Crystal; Space group; Case; Functional; Result
Ge3C4; C2/m; -; DFT-PBEsol; formation energy 0.6 eV/atom
BaCaAl4O8 (barium calcium aluminum oxide); No. 6; -; DFT (r2SCAN); median energy of the optical transitions 12.36 eV
Rb2CaPbBr6 (rubidium calcium lead bromide); No. 225; -; DFT-PBEsol; volume 38 Å³/atom
WFe2AuN; P4/mmm; on the lattice of CrFe2AuN; PBEsol+SOC; theoretical band gap 0.0 eV
Cd3BaO4; Cmmm; -; MACE-MPA-0 (machine-learned potential); volume 15 Å³/atom
Co3PtPd intermetallic; No. 160; FM; DFT-PBEsol; volume 12 Å³/atom
Rh2CoPtAl4 intermetallic; No. 166; -; DFT-PBEsol; lowest optical phonon at the zone centre (negative if imaginary) 122.7 cm⁻¹
Bi2Al3P3S3; No. 25; at the lattice parameters of In2Al3P3S3; DFT-PBEsol; density of states within about 0.4 eV of the Fermi level 0.194 states/eV per atom